Calculated properties

Q: What does GGA-PBEsol give for Hf3Si3N8 (R-3m, no. 166)?
A: The formation energy is -1.15 eV/atom.

Task: estimate the GGA-PBEsol result for Y2In3Ga3N8 (P3m1, no. 156).
Answer: formation energy -0.50 eV/atom